Compound & Case & Method & Remark & Result \\
\hline
wurtzite-type GaN & (0001) film at +1% biaxial strain, uniform polarization reversal through the layered hexagonal structure & LDA & not checked against measurements & switching barrier 534.3 meV per formula unit \\
Sn-substituted Pca2₁ Hf$_{0.5}$Zr$_{0.5}$O$_{2}$, 18.8% of cation sites & stress-free, one quasi-random Hf13Zr13Sn6O64 cell, lowest unconstrained path found for polarization reversal in 32 formula units & r2SCAN+rVV10 & not checked against measurements; the saddle is unconfirmed & switching barrier 26.9 meV per formula unit \\
polar orthorhombic (Pca21) ZrO$_{2}$ with Bi on 18.8% of the cation sites and compensating vacancies on 4.69% of the O sites & stress-free, one quasi-random Zr26Bi6O61 cell, lowest unconstrained path found for polarization reversal in 32 formula units & HSE06 on r2SCAN+rVV10 geometries & not checked against measurements; a more distorted form of the stress-free polar phase is lower & switching barrier 74.0 meV per formula unit \\
polar orthorhombic (Pca21) Hf$_{0.5}$Zr$_{0.5}$O$_{2}$ with Fe on 12.5% of the cation sites and compensating vacancies on 3.12% of the O sites & stress-free, one quasi-random Hf14Zr14Fe4O62 cell, uniform polarization reversal with oxygen crossing the cation planes, through Pbcm & r2SCAN+rVV10 & not checked against measurements; includes an atom's hop to another site; an electronic state is unsure & switching barrier 129.4 meV per formula unit; energy of the reversed state relative to the start, with the dopants left in place 20.0 meV per formula unit; spontaneous polarization (half the charge switched along c) 72.6 μC/cm² \\
wz-GaN with a cation-site Gd concentration of 4.17% & stress-free, one quasi-random Ga46Gd2N48 cell, lowest unconstrained path found for polarization reversal in 48 formula units & GGA-PBEsol & not checked against measurements & switching barrier 104.6 meV per formula unit \\
polar orthorhombic (Pca21) Hf0.5Zr0.5O2 with Al on 6.25% of the cation sites, Si on 3.12% of the cation sites and compensating vacancies on 1.56% of the O sites & stress-free, one quasi-random Zr15Hf14Al2SiO63 cell, lowest unconstrained path found for polarization reversal in 32 formula units & GGA-PBEsol & not checked against measurements; the polar phase is strongly distorted & switching barrier 20.9 meV per formula unit \\
wz-AlN with a cation-site Sc concentration of 8.33% & (0001) film at +3% biaxial strain, one quasi-random Al44Sc4N48 cell, lowest unconstrained path found for polarization reversal in 48 formula units & HSE06 on r2SCAN+rVV10 geometries & not checked against measurements & switching barrier 68.4 meV per formula unit \\
Zn/Si co-substituted wurtzite AlN with cation-site fractions of 8.33% Zn and 8.33% Si & (0001) film at +2% biaxial strain, one quasi-random Al40Zn4Si4N48 cell, lowest unconstrained path found for polarization reversal in 48 formula units & HSE06 on r2SCAN+rVV10 geometries & not checked against measurements & switching barrier 78.9 meV per formula unit \\
polar orthorhombic (Pca21) ZrO$_{2}$ with Sr on 3.12% of the cation sites and compensating vacancies on 1.56% of the O sites & (001) film at +1% biaxial strain, one quasi-random Zr31SrO63 cell, lowest unconstrained path found for polarization reversal in 32 formula units & GGA-PBEsol & not checked against measurements & switching barrier 26.7 meV per formula unit \\
wurtzite AlN with a Sc cation site fraction of 16.7% and every dopant column along c fully occupied & stress-free, Al40Sc8N48 cell, uniform polarization reversal through the layered hexagonal structure & r2SCAN+rVV10 & not checked against measurements & switching barrier 166.9 meV per formula unit; energy of the reversed state relative to the start, with the dopants left in place 0.0 meV per formula unit \\
Si-substituted Pca2₁ Hf$_{0.5}$Zr$_{0.5}$O$_{2}$, 6.25% of cation sites & (111) film at -1% biaxial strain, one quasi-random Hf15Zr15Si2O64 cell, uniform polarization reversal through the tetragonal structure & HSE06 on r2SCAN+rVV10 geometries & not checked against measurements; the path passes a structure below both polar states; the tetragonal structure is distorted & switching barrier 15.1 meV per formula unit \\
wurtzite GaN with Zr on 12.5% of the cation sites and compensating vacancies on 4.17% of the cation sites & stress-free, one quasi-random Ga40Zr6N48 cell, uniform polarization reversal through the layered hexagonal structure & GGA-PBEsol & not checked against measurements & switching barrier 293.3 meV per formula unit; energy of the reversed state relative to the start, with the dopants left in place 2.3 meV per formula unit; spontaneous polarization (half the charge switched along c) 120.3 μC/cm² \\
wurtzite GaN with Ti on 12.5% of the cation sites and compensating vacancies on 4.17% of the cation sites & stress-free, one quasi-random Ga40Ti6N48 cell, uniform polarization reversal through the layered hexagonal structure & LDA & not checked against measurements & switching barrier 324.4 meV per formula unit; energy of the reversed state relative to the start, with the dopants left in place 21.5 meV per formula unit; spontaneous polarization (half the charge switched along c) 133.9 μC/cm² \\
polar o-Hf$_{0.5}$Zr$_{0.5}$O$_{2}$ co-doped on the cation sublattice with Y (6.25%) and Ta (6.25%) & stress-free, one quasi-random Hf14Zr14Y2Ta2O64 cell, lowest unconstrained path found for polarization reversal in 32 formula units & LDA & not checked against measurements & switching barrier 42.6 meV per formula unit \\
polar orthorhombic (Pca21) HfO$_{2}$ with Mg on 6.25% of the cation sites and compensating vacancies on 3.12% of the O sites & stress-free, one quasi-random Hf30Mg2O62 cell, uniform polarization reversal through the tetragonal structure & HSE06 on r2SCAN+rVV10 geometries & not checked against measurements; the tetragonal structure is distorted & switching barrier 44.8 meV per formula unit \\
wz-GaN with a cation-site Gd concentration of 33.3% & stress-free, one quasi-random Ga32Gd16N48 cell, uniform polarization reversal through the layered hexagonal structure & r²SCAN & not checked against measurements & switching barrier 280.2 meV per formula unit; energy of the reversed state relative to the start, with the dopants left in place 1.2 meV per formula unit \\
wurtzite AlN with Lu on 41.7% of the cation sites & stress-free, one quasi-random Al28Lu20N48 cell, lowest unconstrained path found for polarization reversal in 48 formula units & HSE06 on r2SCAN+rVV10 geometries & not checked against measurements & switching barrier 44.2 meV per formula unit \\
wz-AlN with a cation-site Gd concentration of 33.3% & (0001) film at +1% biaxial strain, one quasi-random Al32Gd16N48 cell, lowest unconstrained path found for polarization reversal in 48 formula units & GGA-PBEsol & not checked against measurements & switching barrier 32.0 meV per formula unit \\
wurtzite AlN doped with La (16.7% of all cation sites), with the dopants filling adjacent c-planes in sequence & stress-free, Al40La8N48 cell, lowest unconstrained path found for polarization reversal in 48 formula units & LDA & not checked against measurements; the path passes a structure below both polar states; the saddle is unconfirmed & switching barrier 29.9 meV per formula unit \\
polar o-HfO$_{2}$ co-doped on the cation sublattice with In (12.5%) and Ta (12.5%) & stress-free, one quasi-random Hf24In4Ta4O64 cell, lowest unconstrained path found for polarization reversal in 32 formula units & GGA-PBEsol & not checked against measurements; the saddle is unconfirmed & switching barrier 47.5 meV per formula unit \\
polar orthorhombic (Pca21) HfO2 with Ba on 3.12% of the cation sites and compensating vacancies on 1.56% of the O sites & (001) film at +2% biaxial strain, one quasi-random Hf31BaO63 cell, uniform polarization reversal through the tetragonal structure & r2SCAN+rVV10 & not checked against measurements; the tetragonal structure is no minimum here, so the path may pass by others & switching barrier 66.8 meV per formula unit; energy of the reversed state relative to the start, with the dopants left in place 42.4 meV per formula unit; spontaneous polarization (half the charge switched along c) 41.3 μC/cm² \\
Ce-substituted Pca2₁ HfO$_{2}$, 18.8% of cation sites & stress-free, one quasi-random Hf26Ce6O64 cell, uniform polarization reversal with the polar and spacer layers swapping roles & GGA-PBEsol & not checked against measurements; another path to the same state is lower & switching barrier 74.4 meV per formula unit \\
La-doped ferroelectric ZrO$_{2}$ (Pca21, 6.25% cation substitution, 1.56% of O sites vacant for charge compensation) with dopants filling adjacent (001) cation planes one after another & stress-free, Zr30La2O63 cell, uniform polarization reversal through the tetragonal structure & r2SCAN+rVV10 & not checked against measurements & switching barrier 45.0 meV per formula unit; energy of the reversed state relative to the start, with the dopants left in place 38.3 meV per formula unit; spontaneous polarization (half the charge switched along c) 50.9 μC/cm² \\
polar orthorhombic (Pca21) Hf$_{0.5}$Zr$_{0.5}$O$_{2}$ with Ga on 6.25% of the cation sites and compensating vacancies on 1.56% of the O sites & (001) film at 0% biaxial strain, one quasi-random Hf15Zr15Ga2O63 cell, uniform polarization reversal with oxygen crossing the cation planes, through Pbcm & LDA & not checked against measurements & switching barrier 139.1 meV per formula unit; energy of the reversed state relative to the start, with the dopants left in place 7.2 meV per formula unit; spontaneous polarization (half the charge switched along c) 70.4 μC/cm² \\